reaction Al(N(CH3)2)(CH3)* → Al(CH3)* + N(CH3)2* on W(110) | rev-vdW-DF2 | Al-N distance in the transition state (breaking bond): 2.92 Å | magnitude of the transition state's imaginary frequency (rigid slab): 93 cm-1 | net Bader charge on the adsorbate in the transition state: 0.32 e | zero-point correction to the forward barrier: -0.03 eV
reaction AlH3(N(CH3)3)* → AlH3* + N(CH3)3* on Ir(111) precovered with 11.6 Al per nm², slab cell with a surface area of 1.03 nm² | rev-vdW-DF2 (remark: the barrier may be too high, as the path starts above the reactants' lowest state; the saddle has no imaginary mode on a rigid slab; the search may have missed a lower arrangement of the layer) | Al-N distance in the transition state (breaking bond): 2.75 Å | net Bader charge on the adsorbate in the transition state: -0.39 e | zero-point correction to the forward barrier: 0.00 eV
ligand loss from Al(N(CH3)2)2F* to give Al(N(CH3)2)F* and N(CH3)2* on aluminum/cobalt-terminated CoAl(110) | rev-vdW-DF2 (remark: the barrier may be far too high, as the path may not begin at the reactant's lowest pose) | Al-N distance in the transition state (breaking bond): 2.22 Å | magnitude of the transition state's imaginary frequency (rigid slab): 46 cm-1 | net Bader charge on the adsorbate in the transition state: -0.06 e | zero-point correction to the forward barrier: -0.03 eV
reaction Al(Me-amd)(CH3)2* → Al(CH3)2* + Me-amd* on Ni(111), Me-amd: N,N'-dimethylacetamidinate | rev-vdW-DF2 | Al-N distance in the transition state (breaking bond): 2.85 Å | magnitude of the transition state's imaginary frequency (rigid slab): 70 cm-1 | net Bader charge on the adsorbate in the transition state: 0.15 e | zero-point correction to the forward barrier: -0.04 eV
the reaction Al(N(CH3)2)I* → AlI* + N(CH3)2* on Al-terminated Al3Ta(110) | rev-vdW-DF2 | Al-N distance in the transition state (breaking bond): 3.00 Å | magnitude of the transition state's imaginary frequency (rigid slab): 187 cm-1 | zero-point correction to the forward barrier: -0.04 eV
the reaction Al(N(CH3)2)3* → Al(N(CH3)2)2* + N(CH3)2* on Al/Ni-terminated NiAl(110) | rev-vdW-DF2 | Al-N distance in the transition state (breaking bond): 2.85 Å | magnitude of the transition state's imaginary frequency (rigid slab): 90 cm-1 | net Bader charge on the adsorbate in the transition state: -0.51 e | zero-point correction to the forward barrier: -0.04 eV
the reaction Al(Me-amd)Cl2* → AlCl2* + Me-amd* on Al-terminated θ-CuAl2(001), Me-amd: N,N'-dimethylacetamidinate | rev-vdW-DF2 | Al-N distance in the transition state (breaking bond): 2.93 Å | magnitude of the transition state's imaginary frequency (rigid slab): 63 cm-1 | net Bader charge on the adsorbate in the transition state: -1.63 e | zero-point correction to the forward barrier: 0.01 eV
adsorbed-state dissociation Al(N(CH3)2)Br2* → AlBr2* + N(CH3)2* on Al3Sc(111) terminated by both Al and Sc | rev-vdW-DF2 | Al-N distance in the transition state (breaking bond): 2.98 Å | magnitude of the transition state's imaginary frequency (rigid slab): 102 cm-1 | net Bader charge on the adsorbate in the transition state: -1.43 e | zero-point correction to the forward barrier: -0.08 eV
transfer of N(CH3)2 from adsorbed Al(N(CH3)2)Br to the Al-terminated Al3Ti(110) surface leaving adsorbed AlBr | rev-vdW-DF2 | Al-N distance in the transition state (breaking bond): 3.03 Å | magnitude of the transition state's imaginary frequency (rigid slab): 143 cm-1 | net Bader charge on the adsorbate in the transition state: -0.99 e | zero-point correction to the forward barrier: -0.04 eV
decomposition of adsorbed Al(N(CH3)2)3F to adsorbed Al(N(CH3)2)2F and adsorbed N(CH3)2 on RhAl(110) terminated by both Al and Rh | rev-vdW-DF2 (remark: DFT didn't follow the whole path) | Al-N distance in the transition state (breaking bond): 2.00 Å | magnitude of the transition state's imaginary frequency (rigid slab): 15 cm-1 | net Bader charge on the adsorbate in the transition state: -0.94 e | zero-point correction to the forward barrier: -0.04 eV
Al(N(CH3)2)(Me-amd)* → Al(N(CH3)2)* + Me-amd* on the Al/Ir-terminated IrAl(110) surface, Me-amd: N,N'-dimethylacetamidinate | rev-vdW-DF2 (remark: DFT didn't follow the whole path) | Al-N distance in the transition state (breaking bond): 2.92 Å | magnitude of the transition state's imaginary frequency (rigid slab): 47 cm-1 | net Bader charge on the adsorbate in the transition state: 0.39 e | zero-point correction to the forward barrier: -0.03 eV
dissociation AlH(Me-amd)* → AlH* + Me-amd* on the Ru(0001) surface, Me-amd: N,N'-dimethylacetamidinate | rev-vdW-DF2 | Al-N distance in the transition state (breaking bond): 2.46 Å | magnitude of the transition state's imaginary frequency (rigid slab): 140 cm-1 | net Bader charge on the adsorbate in the transition state: 0.59 e | zero-point correction to the forward barrier: -0.03 eV
reaction AlH(N(CH3)2)* → AlH* + N(CH3)2* on Al-terminated γ-TiAl(110) | rev-vdW-DF2 | Al-N distance in the transition state (breaking bond): 3.31 Å | magnitude of the transition state's imaginary frequency (rigid slab): 67 cm-1 | net Bader charge on the adsorbate in the transition state: -0.95 e | zero-point correction to the forward barrier: -0.04 eV
N(CH3)3 loss from AlH2(N(CH3)3)* to give AlH2* + N(CH3)3* on RuAl(100) (Al-terminated) | rev-vdW-DF2 (remark: the barrier may be too low, as DFT didn't follow the whole path) | Al-N distance in the transition state (breaking bond): 3.21 Å | magnitude of the transition state's imaginary frequency (rigid slab): 22 cm-1 | net Bader charge on the adsorbate in the transition state: 0.20 e | zero-point correction to the forward barrier: -0.05 eV
reaction Al(iPr-amd)* → Al* + iPr-amd* on Co(0001), iPr-amd: N,N'-diisopropylacetamidinate | rev-vdW-DF2 (remark: DFT didn't follow the whole path) | Al-N distance in the transition state (breaking bond): 2.83 Å | magnitude of the transition state's imaginary frequency (rigid slab): 78 cm-1 | net Bader charge on the adsorbate in the transition state: 0.35 e | zero-point correction to the forward barrier: -0.06 eV
splitting of surface-bound AlH(N(CH3)3) into surface-bound AlH and N(CH3)3 fragments on the (111) face of platinum | rev-vdW-DF2 | Al-N distance in the transition state (breaking bond): 3.30 Å | magnitude of the transition state's imaginary frequency (rigid slab): 70 cm-1 | net Bader charge on the adsorbate in the transition state: 1.47 e | zero-point correction to the forward barrier: -0.05 eV